Q: What does GGA-PBEsol give for ThCr2Si2-type SmCo2P2 (+1.6% uniaxial strain along [001])?
A: The magnetic moment is 1.4 μB per atom.